Q: What does r²SCAN on r²SCAN+rVV10 geometries give for an O atom (in a molecule with no bond to the surface; bonded to C and Si; accepting an H bond from N; one of 3 alike) of intact adsorbed SiPh(OMe)3 on β-Si3N4 (0001) facet functionalized with NH2 at 6.0/nm² and NH at 6.0/nm² (coverage 0.67 per nm²)?
A: The Q_Bader of O (ground state) is -1.39 e, the final-state partial charge on O from Bader analysis, including the charge of the core hole is -0.79 e and the core-hole-induced increase in the adsorbate's Bader electron count (overestimates CT) is 0.05.

Q: What does r²SCAN on r²SCAN+rVV10 geometries give for a surface O atom (bonded to 2 Hf, and to Hf of the adsorbate; 0.8 Å below the adsorbate-free surface's top heavy atom; one of 2 alike) beside the adsorbed product of the step O-HfCl3* + H2O → O-HfCl2(OH)* + HCl (earlier: HfCl4 binds at O-H and loses Cl as HCl) on hydroxylated monoclinic HfO2(001) surface (7.6 bridging OH/nm²) (coverage 0.95 per nm²) (remark: the product may have lower forms)?
A: The Q_Bader of O (ground state) is -1.30 e, the final-state partial charge on O from Bader analysis, including the charge of the core hole is -0.79 e and the peak-to-peak variation of the initial-state oxygen 1s shift among like atoms is 0.23 eV.

Q: What does r²SCAN on r²SCAN+rVV10 geometries give for a surface O atom (bonded to H and 3 La; donating an H bond to Br; 0.4 Å above the adsorbate-free surface's top heavy atom) beside reacted HBr (split into Br (on La) and H (on O)) on unfunctionalized (0001) face of hexagonal La2O3 (coverage 0.83 per nm²) (remark: other products may be lower)?
A: The Q_Bader of O (ground state) is -1.39 e.

Q: What does r²SCAN on r²SCAN+rVV10 geometries give for a surface O atom (bonded to Si, and to Ti of the adsorbate; 0.5 Å below the adsorbate-free surface's top heavy atom; one of 2 alike) beside the adsorbed product of the step O-H* + O-TiBr3* → (O)2TiBr2* + HBr (earlier: TiBr4 binds at O-H and loses Br as HBr) on amorphous SiO2 with 4.1 OH groups/nm² (coverage 0.69 per nm²) (remark: one small patch, and a learned potential made the glass; the surface is metastable, as it has a lower form; the product may have lower forms)?
A: The Q_Bader of O (ground state) is -1.34 e, the final-state partial charge on O from Bader analysis, including the charge of the core hole is -0.80 e and the peak-to-peak variation of the initial-state oxygen 1s shift among like atoms is 0.07 eV.